Calculated properties

rhombohedral ordered Rb0.5Na0.5I (space group R-3m) by r2SCAN+rVV10 → E_f -1.57 eV/atom
rhombohedral Hf2CP (space group R-3m) by r2SCAN meta-GGA → E_f -1.20 eV/atom
hexagonal ScRh6P4 (space group P-6) by r2SCAN meta-GGA → E_f -0.95 eV/atom
AgIn12Ga6 (space group R-3) by r2SCAN meta-GGA → E_f 0.06 eV/atom